intermetallic ScZr2Fe, (001) film, with a thickness of about 8 Å, orientation given in the ordered crystal's own axes; DFT-r2SCAN; work function: 3.7 eV
intermetallic Sr2CaCu2 (space group No. 127), cadmium at the calcium position (Cd_Ca), 1 in every 6 substituted; DFT-r2SCAN; density of states within about 0.4 eV of the Fermi level: 0.618 states/eV per atom
intermetallic Fe3Pt (space group No. 194), (0001) surface, 14.9 Å thick; DFT-PBEsol; work function: 5.0 eV
wurtzite ZnS (space group P63mc), Hf substituting for Zn, 1 in 18; vdW-DF2; substitution energy: 1.2 eV
hafnium vanadium oxide HfVO4 (space group No. 12), (1 0 0) surface, 12.1 Å thick; DFT-PBEsol; surface energy: 1.0 J/m²
magnesium tin oxide Mg3Sn5O8 (space group No. 35); DFT (LDA); hole mass (harmonic mean over directions): 0.605 m_e
barium strontium copper germanide BaSrCuGe, (11-20) film, with a thickness of about 9 Å, orientation given in the ordered crystal's own axes; DFT (LDA); density of states within about 0.2 eV of the Fermi level: 0.760 states/eV per atom
intermetallic CrRh2, (001) film, thickness ~11 Å, W replacing the outermost Cr atoms; DFT-PBEsol; mean distance to the nearest neighbour: 2.541 Å; height between the outermost atoms: 9.508 Å; distance from a replaced site to the nearest atom of the rest of the film: 2.558 Å
wadsleyite (dimagnesium silicate), germanium at the silicon position (Ge_Si), 1 in every 4 substituted; DFT-HSE06; lattice constant a: 5.728 Å; lattice constant b: 11.52 Å; lattice constant c: 8.293 Å; mean distance from the doped site to its 4 nearest neighbours: 1.763 Å; change in volume per atom: 1.688 %
LiNbO2 (space group P63/mmc), Ru substituting for Li, 1 in 8; DFT (LDA) (remark: doubtful); substitution energy: 7.7 eV
vanadium trioxide (space group No. 12), (1 0 0) surface, 19.9 Å thick; HSEsol (remark: doubtful: it includes the strain energy of another functional's geometry); surface energy: 1.7 J/m²
intermetallic Pd8AuSn6 (space group No. 148), (10-11) surface, 12.4 Å thick; BEEF-vdW; calculated band gap: 0.0 eV
BiSb3S6 (space group P21/m), Ge substituting for Sb (site 1 of 3), 1 in 12; DFT-r2SCAN; lattice constant a: 11.58 Å; lattice constant b: 3.869 Å; lattice constant c: 11.80 Å; mean distance from the doped site to its 3 nearest neighbours: 2.448 Å; change in volume per atom: -0.324 %
hafnium molybdenum carbide Hf3MoC4 (space group No. 2); DFT-PBEsol; density of states within about 0.4 eV of the Fermi level: 0.318 states/eV per atom
titanium tin tantalum sulfide TiSnTaS6 (space group No. 8), neutral sulfur monovacancy (V_S) (next to 2 Sn and 1 Ti), simulation box of 27 atoms; rVV10; density of states within about 0.4 eV of the Fermi level: 0.252 states/eV per atom
Pb3Sn2SeTe4 (space group Cm), P substituting for Te (site 2 of 4), 1 in 12; vdW-DF; calculated widest gap near the Fermi level: 0.373 eV; calculated gap between filled and empty levels: 0.000 eV
strontium cobalt germanide SrCo4Ge6, (001) film, thickness t ≈ 8 Å (ordered-cell indices), Pb substitution at the outermost Ge sites; DFT-r2SCAN; density of states within about 0.2 eV of the Fermi level: 0.459 states/eV per atom
CdMgSTe (space group No. 156), neutral cadmium antisite on the tellurium site (Cd_Te) (site 1 of 3), simulation box of 36 atoms; DFT-PBEsol; mean outward shift of the defect site's first shell of neighbours: 0.002 Å; largest shift of a host atom: 0.867 Å
Rh4InSe8 (space group F-43m); r2SCAN+SOC; density of states within about 0.4 eV of the Fermi level: 0.495 states/eV per atom
intermetallic PdSn (space group No. 62), (1 1 0) surface, 9.9 Å thick; MS-PBEl; work function: 4.3 eV
Al2As2GaInSb2 (space group No. 8); DFT-r2SCAN; energy of formation: -0.3 eV per atom
AsCaHZn (space group No. 166), (11-20) surface, 8.2 Å thick; DFT-HSE06; distance between the film's outermost nuclei: 6.539 Å; shortest distance between two atoms: 1.669 Å
B2 InPd; DFT-r2SCAN; lattice constant a: 3.268 Å [lab value: a = 3.25 Å (B2)]
calcium lead iodide Ca2PbI6 (space group No. 162), neutral oxygen in an interstitial position (O_i), simulation box of 27 atoms; r2SCAN+D3(BJ); calculated widest gap near the Fermi level: 2.378 eV; calculated gap between filled and empty levels: 2.378 eV